Calculated properties

| Crystal | Case | Functional | Wiberg bond index (WBI) for the Ge-Sn bond to the departing group | IAO charge on the central Ge atom [e] | IAO atomic charge on the departing Sn atom [e] |
|---|---|---|---|---|---|
| TS2 (aqueous Ge–Sn cleavage by OH⁻, Ge(OH)$_3$-SnH$_3$ cluster model of GeSn) | 3 further explicit waters, etchant at 1 mol/L, associative path; at this point: Ge-Sn breaks | ωB97M-V/SMD//B3LYP-D4 | 0.31 | 1.64 | -0.10 |